According to ωB97M-V/SMD//B3LYP-D4, the transition state in the aqueous oxidation of the Si-H bond of Si(SiH3)3-H (a cluster model of silicon) by H2SO5 (3 further explicit waters, etchant at 1 mol/L, its parts already together, one-step oxidation; at this point: Si-O forms, H-O forms, Si-H breaks, O-O breaks and H transfer) (remark: probably too high, as this functional overestimates saddles with a long O-O bond) has a Si-H Wiberg bond order (bond to the leaving group) of 0.65, an intrinsic atomic orbital charge on the central Si of 0.04 e, an intrinsic atomic orbital charge on the leaving H of 0.01 e and a Si-O Wiberg bond order (forming bond) of 0.11.

According to ωB97M-V/SMD//B3LYP-D4, the intermediate in the aqueous oxidation of the Si-H bond of Si(GeH3)(SiH3)2-H (a cluster model of SiGe) by HO2⁻ (3 further explicit waters, etchant at 1 mol/L, multistep oxidation; at this point: adduct) has a Si-H Wiberg bond order (bond to the leaving group) of 0.89, an intrinsic atomic orbital charge on the central Si of 0.45 e, an intrinsic atomic orbital charge on the leaving H of -0.16 e and a Si-O Wiberg bond order (new bond) of 0.43.

According to ωB97M-V/SMD//B3LYP-D4, the second intermediate in the aqueous cleavage of the Si-H bond of Si(GeH3)F2-H (a cluster model of SiGe) by F⁻ (3 further explicit waters, etchant at 1 mol/L, associative path; at this point: adduct) has a Si-H Wiberg bond order (bond to the leaving group) of 0.86, an intrinsic atomic orbital charge on the central Si of 1.35 e, an intrinsic atomic orbital charge on the leaving H of -0.22 e and a Si-O Wiberg bond order (new bond) of 0.43.

At the ωB97M-V/SMD//B3LYP-D4 level, the first transition state in the aqueous cleavage of the Si-H bond of Si(GeH3)3-H (a cluster model of SiGe) by OH⁻ (3 further explicit waters, etchant at 1 mol/L, associative path; at this point: Si-O forms) shows a Si-H Wiberg bond order (bond to the leaving group) of 0.94, an intrinsic atomic orbital charge on the central Si of 0.28 e, an intrinsic atomic orbital charge on the leaving H of -0.12 e and a Si-O Wiberg bond order (forming bond) of 0.14.

At the ωB97M-V/SMD//B3LYP-D4 level, the first transition state in the aqueous cleavage of the Si-H bond of Si(OH)2F-H by HF (3 further explicit waters, etchant at 1 mol/L, associative path; at this point: Si-F forms and 2 H transfers) shows a Si-H Wiberg bond order (bond to the leaving group) of 0.83, an intrinsic atomic orbital charge on the central Si of 1.74 e, an intrinsic atomic orbital charge on the leaving H of -0.23 e and a Si-F Wiberg bond order (forming bond) of 0.17.

According to ωB97M-V/SMD//B3LYP-D4, aqueous Si-H on the dimer of a nine-atom cage cut from Si(100) and capped with H (before any attack on the bond shown by the dash) has a Si-H Wiberg bond order (bond to the leaving group) of 0.96, an intrinsic atomic orbital charge on the central Si of 0.04 e, an intrinsic atomic orbital charge on the leaving H of -0.08 e, a HOMO energy of -8.945 eV and a LUMO energy (may be a diffuse state) of 0.280 eV.

According to ωB97M-V/SMD//B3LYP-D4, the fourth intermediate in the aqueous oxidation of the Si-H bond of Si(NH2)3-H (a cluster model of hydrogen-rich nitride or polysilazane) by H2O2 (3 further explicit waters, etchant at 1 mol/L, multistep oxidation; at this point: adduct) has a Si-H Wiberg bond order (bond to the leaving group) of 0.76, an intrinsic atomic orbital charge on the central Si of 1.50 e and an intrinsic atomic orbital charge on the leaving H of -0.28 e.

According to ωB97M-V/SMD//B3LYP-D4, the intermediate in the aqueous oxidation of the Si-H bond of Si(OSiH3)(SiH3)(OH)-H (a cluster model of silicon with oxygen) by H2O2 (3 further explicit waters, etchant at 1 mol/L, multistep oxidation; at this point: adduct) has a Si-H Wiberg bond order (bond to the leaving group) of 0.84, an intrinsic atomic orbital charge on the central Si of 1.22 e and an intrinsic atomic orbital charge on the leaving H of -0.22 e.

At the ωB97M-V/SMD//B3LYP-D4 level, the first transition state in the aqueous cleavage of the Si-H bond of Si(SiH3)(NH2)(OH)-H (a cluster model of silicon with nitrogen) by HF2⁻ (3 further explicit waters, etchant at 1 mol/L, associative path; at this point: Si-F forms) shows a Si-H Wiberg bond order (bond to the leaving group) of 0.88, an intrinsic atomic orbital charge on the central Si of 1.15 e, an intrinsic atomic orbital charge on the leaving H of -0.19 e and a Si-F Wiberg bond order (forming bond) of 0.11.

At the ωB97M-V/SMD//B3LYP-D4 level, the first transition state in the aqueous cleavage of the Si-H bond of SiH2(GeH3)-H (a cluster model of SiGe) by OH⁻ (3 further explicit waters, etchant at 1 mol/L, associative path; at this point: Si-O forms) shows a Si-H Wiberg bond order (bond to the leaving group) of 0.95, an intrinsic atomic orbital charge on the central Si of 0.48 e, an intrinsic atomic orbital charge on the leaving H of -0.15 e and a Si-O Wiberg bond order (forming bond) of 0.14.

At the ωB97M-V/SMD//B3LYP-D4 level, the second transition state in the aqueous cleavage of the Si-H bond of SiH2(SiH3)-H (a cluster model of silicon) by OH⁻ (3 further explicit waters, etchant at 1 mol/L, associative path; at this point: Si-H breaks) shows a Si-H Wiberg bond order (bond to the leaving group) of 0.16, an intrinsic atomic orbital charge on the central Si of 0.80 e and an intrinsic atomic orbital charge on the leaving H of -0.46 e.

According to ωB97M-V/SMD//B3LYP-D4, the transition state in the aqueous cleavage of the Si-H bond of SiH(SiH3)2-H (a cluster model of silicon) by H3PO4 (3 further explicit waters, etchant at 1 mol/L, direct path with no adduct; at this point: Si-O forms, Si-H breaks and 2 H transfers) has a Si-H Wiberg bond order (bond to the leaving group) of 0.42, an intrinsic atomic orbital charge on the central Si of 0.47 e, an intrinsic atomic orbital charge on the leaving H of -0.28 e and a Si-O Wiberg bond order (forming bond) of 0.41.

According to ωB97M-V/SMD//B3LYP-D4, the transition state in the aqueous oxidation of the Si-H bond of SiH(SiH3)2-H (a cluster model of silicon) by H2O2 with HCl (3 further explicit waters, etchant at 1 mol/L, its parts already together, one-step oxidation; at this point: Si-O forms, H-O forms, Si-H breaks, O-O breaks and H transfer) (remark: probably too high, as this functional overestimates saddles with a long O-O bond) has a Si-H Wiberg bond order (bond to the leaving group) of 0.66, an intrinsic atomic orbital charge on the central Si of 0.25 e, an intrinsic atomic orbital charge on the leaving H of -0.02 e and a Si-O Wiberg bond order (forming bond) of 0.11.

At the ωB97M-V/SMD//B3LYP-D4 level, the first transition state in the aqueous oxidation of the Si-H bond of Si(GeH3)F2-H (a cluster model of SiGe) by H2O2 (3 further explicit waters, etchant at 1 mol/L, multistep oxidation; at this point: Si-O forms and H transfer) shows a Si-H Wiberg bond order (bond to the leaving group) of 0.84, an intrinsic atomic orbital charge on the central Si of 1.34 e, an intrinsic atomic orbital charge on the leaving H of -0.21 e and a Si-O Wiberg bond order (forming bond) of 0.39.

At the ωB97M-V/SMD//B3LYP-D4 level, the third transition state in the aqueous cleavage of the Si-H bond of SiF3-H by water (3 further explicit waters, in pure water, associative path; at this point: Si-H breaks and 2 H transfers) shows a Si-H Wiberg bond order (bond to the leaving group) of 0.33, an intrinsic atomic orbital charge on the central Si of 1.97 e and an intrinsic atomic orbital charge on the leaving H of -0.25 e.

According to ωB97M-V/SMD//B3LYP-D4, aqueous Si(OH)-H on an edge of a ten-atom cage cut from silicon and capped with H, as on a (100) face (reactant, before attack at the bond written as a dash) has a Si-H Wiberg bond order (bond to the leaving group) of 0.90, an intrinsic atomic orbital charge on the central Si of 0.74 e, an intrinsic atomic orbital charge on the leaving H of -0.15 e, a HOMO energy of -9.195 eV and a LUMO energy (may be a diffuse state) of 0.374 eV.